Crystal & Symmetry & System & measured & Theory & Remark & Result \\
\hline
trigonal Nb$_{2}$Ba$_{3}$LiO$_{9}$ & #164 & neutral O vacancy (V$_{\mathrm{O}}$) (next to 1 Li and 1 Nb), 30-atom host supercell & - & r²SCAN & - & mean radial shift ⟨Δr⟩ of the defect's first neighbours (negative if inward) 0.276 Å; maximum atomic displacement in the host lattice 0.447 Å \\
hexagonal BeNaP & #187 & Al incorporated on the Be sublattice (Al$_{\mathrm{Be}}$), 12.5% Al doping & - & HSE06 & doubtful & M$_{tot}$ per cell 0.000 μ_B; highest spin magnetic moment among all atomic sites 0.000 μ_B \\
CuBiSF2 & Cmcm & (100) surface, 7.7 Å film & - & HSE06 & - & CBM depth below vacuum 3.03 eV \\
ZrNb2MoS8 & Imm2 & neutral S vacancy (site 4 of 4), 24-atom cell & - & rVV10 & - & mean radial shift ⟨Δr⟩ of the defect's first neighbours (negative if inward) 0.147 Å; maximum atomic displacement in the host lattice 0.371 Å \\
monoclinic Y$_{8}$C$_{4}$Bi & #12 & neutral Y vacancy (V$_{\mathrm{Y}}$) (site 2 of 4), 26-atom cell, μ$_{i}$ = μ$_{i}$(pure element) & - & LDA & doubtful: it includes the strain energy of another functional's geometry & formation enthalpy 3.30 eV \\
SnSb2Te4 & R-3m & Bi substituting for Sn, 1 in 4 & - & optB86b-vdW & - & ΔE$_{sub}$ 0.64 eV \\
Ba3Zn2P4 & C2/m & (010) surface, 8.6 Å film & - & SevenNet-l3i5 (machine-learned potential) & - & surface energy σ 0.46 J/m² \\
monoclinic VHfO$_{4}$ & #14 & (001) surface plane, 9.7 Å thin film & - & vdW-DF & - & magnetization M 0.17 μB/atom \\
rhombohedral Zn$_{4}$CuAu$_{2}$ & #166 & (0001) surface plane, 6.8 Å thin film & - & r²SCAN & - & mean nearest-neighbor separation 2.532 Å; vertical distance between the film's topmost and bottommost nuclei 4.907 Å; separation of the closest pair of atoms 2.453 Å \\
rhombohedral HfCuNS & #166 & (11$\bar{2}$0) surface plane, 5.4 Å thin film & - & HSE06 & - & calculated minimum direct energy gap 1.906 eV \\
triclinic Al$_{6}$Co$_{6}$VNb$_{4}$TaLi$_{6}$ & #1 & - & - & HSE06 & - & formation energy -0.06 eV per atom \\
alpha-Sn & - & substitutional Na dopant (Na$_{\mathrm{Sn}}$), on 1 of 32 sublattice sites & - & r²SCAN & - & ΔE$_{sub}$ 1.70 eV \\
hexagonal Au$_{2}$Nb & #191 & Ni incorporated on the Nb sublattice (Ni$_{\mathrm{Nb}}$), on 1 of 9 sublattice sites & - & PBEsol & - & average DOS within approximately ±0.4 eV of the Fermi level 0.484 states/eV per atom \\
CdN$_3$TaZn & C2/m & - & - & PBEsol & - & calculated band gap E$_{g}$ 1.12 eV \\
tetragonal Cu$_{3}$Ag$_{5}$ & #107 & - & - & r²SCAN & - & average DOS within approximately ±0.2 eV of the Fermi level 0.248 states/eV per atom \\
orthorhombic ordered LaZnSi$_{0.75}$Ge$_{0.25}$ & #44 & - & - & PBEsol & - & bulk elastic modulus 83 GPa \\
tetragonal RuMnSe$_{2}$ & #115 & atomically thin sheet, 3 monolayers & - & rVV10 & - & mean nearest-neighbor separation 2.468 Å; thickness t measured between outermost atomic centres 14.54 Å; average spacing between neighboring layers 5.703 Å \\
In$_{2}$CuNi$_{2}$ & - & (11$\bar{2}$0)-oriented film, thickness ≈ 8 Å, indices referred to the ordered cell, Al substituted for the outermost In & - & r²SCAN & - & calculated band gap E$_{g}$ 0.00 eV \\
Ti2Mo6Al & C2/m & (001) surface, 9.6 Å film & - & MACE-MPA-0 (machine-learned potential) & - & surface energy σ 2.71 J/m² \\
hexagonal Au$_{4}$Mg$_{6}$Ba & #187 & - & - & LDA (VWN) & - & calculated band gap E$_{g}$ 0.00 eV \\
zircon (ZrSiO$_{4}$) & - & Se incorporated on the O sublattice (Se$_{\mathrm{O}}$), on 1 of 32 sublattice sites & undoped ZrSiO4 (body-centred tetragonal, I41/amd): band gap 6.5 eV (approximate) & HSE06 & - & calculated largest energy gap near the Fermi level 4.471 eV; calculated HOMO-LUMO gap 4.471 eV \\
monoclinic ordered In$_{0.6}$Ga$_{0.4}$Sb & #8 & - & - & r²SCAN & - & calculated HOMO-LUMO gap 0.057 eV \\
Janus SnSSe & P3m1 & sheet, 2 layers & - & rev-vdW-DF2 & - & effective mass of electrons 0.34 m_e \\
trigonal SnFe$_{5}$ & #164 & (10$\bar{1}$0) surface plane, 10.6 Å thin film & - & LDA & - & magnetization M 1.99 μB/atom \\